At the DSH level, monoclinic ordered Zn0.5Cd0.5P2 (Pc, no. 7) shows a calculated E_gap of 2.2 eV.